At the DFT-r2SCAN level, Li4PtRuO6 (space group C2) shows a mean Bader charge (Li) of 0.91 e, a mean Bader charge (Pt) of 1.52 e, a mean Bader charge (Ru) of 1.80 e and a mean Bader charge (O) of -1.16 e.